* Ge₃Sn (P4̄m2, no. 115): GFN1-xTB (tight binding) shear modulus (Hill average) 26.93 GPa, Young's modulus (Hill average) 71.48 GPa, elastic constant C11 106.5 GPa, elastic constant C12 45.21 GPa, elastic constant C13 55.80 GPa, elastic constant C33 93.51 GPa
* wurtzite AlAs (P63mc): TPSS shear modulus (Hill average) 39.67 GPa, Young's modulus (Hill average) 100.3 GPa, elastic constant C11 129.0 GPa, elastic constant C12 47.84 GPa, elastic constant C13 33.98 GPa; vs observed: AlAs (F-43m): shear modulus = 44 GPa, Young's modulus = 116 GPa
* BCT-ZnO: SevenNet-l3i5+D3(BJ) (machine-learned potential) shear modulus (Hill average) 28.21 GPa, Young's modulus (Hill average) 78.61 GPa, elastic constant C11 134.8 GPa, elastic constant C12 100.9 GPa, elastic constant C13 115.4 GPa, elastic constant C33 216.3 GPa; vs observed: ZnO (P63mc): Young's modulus = 127 GPa; ZnO (hexagonal, P63mc): shear modulus = 45 GPa (polycrystal, 293 K)
* Pd₂Si (Fm3̄m, no. 225): SevenNet-0 (machine-learned potential) shear modulus (Hill average) 43.52 GPa, Young's modulus (Hill average) 120.0 GPa, elastic constant C11 225.5 GPa, elastic constant C12 133.8 GPa, elastic constant C44 42.03 GPa, Poisson's ratio (Hill average) 0.378
* gamma-GaSe (R3m, no. 160): PBE+D3(BJ) shear modulus (Hill average) 19.46 GPa, Young's modulus (Hill average) 48.26 GPa, elastic constant C11 93.73 GPa, elastic constant C12 23.71 GPa, elastic constant C13 11.06 GPa
* LiAlSe₂ (R3m, no. 160): PET-OMat-S (machine-learned potential) shear modulus (Hill average) 16.09 GPa, Young's modulus (Hill average) 41.26 GPa, elastic constant C11 70.06 GPa, elastic constant C12 28.37 GPa, elastic constant C13 13.39 GPa, elastic constant C33 45.27 GPa
* Cs₂SnI₆ (Fm3̄m, no. 225): DFT (PBEsol) (remark: doubtful) shear modulus (Hill average) 3.53 GPa, Young's modulus (Hill average) 9.60 GPa, elastic constant C11 12.71 GPa, elastic constant C12 10.82 GPa, elastic constant C44 7.80 GPa, Poisson's ratio (Hill average) 0.360
* KC (Immm, no. 71): DFT-LDA shear modulus (Hill average) 8.62 GPa, Young's modulus (Hill average) 23.41 GPa, energy relative to the I41/acd structure 2.250 meV/atom, Poisson's ratio (Hill average) 0.357, longitudinal speed of sound in a polycrystal 4.696 km/s
* MgScGaO₄ (R3m, no. 160): MACE-MPA-0+D3(BJ) (machine-learned potential) shear modulus (Hill average) 64.60 GPa, Young's modulus (Hill average) 170.9 GPa, elastic constant C11 253.6 GPa, elastic constant C12 134.5 GPa, elastic constant C13 109.7 GPa, elastic constant C33 237.7 GPa
* SnSiS₄ (P2, no. 3): MACE-MPA-0 (machine-learned potential) shear modulus (Hill average) 6.50 GPa, Young's modulus (Hill average) 17.73 GPa, Poisson's ratio (Hill average) 0.364, longitudinal speed of sound in a polycrystal 3.216 km/s, transverse speed of sound in a polycrystal 1.488 km/s, elastic Debye temperature 168.6 K
* Cd3HgZn2Se6 (Cm): PET-OMAD-S (machine-learned potential) shear modulus (Hill average) 17.16 GPa, Young's modulus (Hill average) 46.53 GPa, Poisson's ratio (Hill average) 0.356, longitudinal speed of sound in a polycrystal 3.564 km/s, transverse speed of sound in a polycrystal 1.687 km/s, elastic Debye temperature 190.2 K
* BaCd2PSb (P3m1): MACE-MPA-0 (machine-learned potential) shear modulus (Hill average) 20.85 GPa, Young's modulus (Hill average) 53.98 GPa, elastic constant C11 73.71 GPa, elastic constant C12 32.55 GPa, elastic constant C13 27.93 GPa, elastic constant C33 70.22 GPa